DFT results

| formula | symmetry | theory | volume [Å³ per atom] |
|---|---|---|---|
| K$_{3}$La$_{3}$S$_{3}$Te$_{2}$Se | Cm | HISS | 32.8 |